DFT results

r²SCAN predicts that CaMg4Ge3 (P4/mmm, #123) has a calcium electric field gradient (Vzz) of 0.42 ×10²¹ V/m², a Ca quadrupolar asymmetry parameter ηQ of 0.00, a size of the Ca NMR quadrupolar coupling CQ of 0.418 MHz, a highest nuclear quadrupole resonance frequency of calcium of 0.089 MHz, a magnesium electric field gradient (Vzz) of -0.11 ×10²¹ V/m² and a Mg quadrupolar asymmetry parameter ηQ of 0.85.
r2SCAN+U predicts that Na2CuNiF6 (P2_1/c, #14) has a size of the Cu NMR quadrupolar coupling CQ of 139 MHz, a highest nuclear quadrupole resonance frequency of copper of 70.0 MHz, a nickel electric field gradient (Vzz) of -4.04 ×10²¹ V/m², a Ni quadrupolar asymmetry parameter ηQ of 0.12, a size of the Ni NMR quadrupolar coupling CQ of 15.8 MHz and a highest nuclear quadrupole resonance frequency of nickel of 7.94 MHz.
r2SCAN+rVV10 predicts that SrLaAsS (R3m, #160) has a modulus of elasticity in shear of 37.7 GPa, a Young's modulus of 93.2 GPa, a Poisson's ratio (μ) of 0.24, a mass per unit volume of 4.83 g/cm³, a bulk modulus (K) of 58.9 GPa and an AU of 0.46.
r²SCAN gives Tm2NiAs2 (P6_3/mmc, #194) a Re εr at 633 nm wavelength of 7.4 and an imaginary dielectric function ε2(633 nm) of 8.0.